{"formula": "Pb3Ti2O5F4", "sg": "#139", "case": "under an applied pressure of 16 GPa", "xc": "MACE-MPA-0+D3(BJ) (machine-learned potential)", "V/N [Å³/atom]": 12}